The (10-10) face of ThNF in R-3m, #166 (t_film = 6.9 Å) was studied in TASK, where its ionisation energy equals 3.7 eV.